Computed values

## AgCdVO4 [No. 62]
r2SCAN meta-GGA results
ρ_calc: 5.94 g/cm^3
energy above the convex hull of competing phases: -22 meV per atom
cohesive energy E_c: 4.61 eV/atom

## ZrIrZn [No. 63]
r2SCAN meta-GGA results
shear modulus G: 73 GPa
Young's modulus of elasticity: 191 GPa

## Nb2O2(Se2O5)(SeO3)2 [No. 7], (110) facet
r2SCAN+rVV10 results
remark: may be polar
surface energy γ: 0.6 J/m²

## Cu2GeTe2S [No. 9]
r2SCAN meta-GGA results
B_0: 60 GPa